Simulation summary

We ran spin-polarised G0W0 from r2SCAN on Mg4VO5 (space group C2/m, monoclinic) (start: r²SCAN) and found that its energy of the lowest unoccupied d state above the CBM (G0W0 from r2SCAN) is 1.35 eV.
We ran spin-polarised G0W0 from r2SCAN on MgCrVO4 (space group Imma, orthorhombic) (start: r²SCAN) and found that its energy of the lowest unoccupied d state above the CBM (G0W0 from r2SCAN) is 0.00 eV.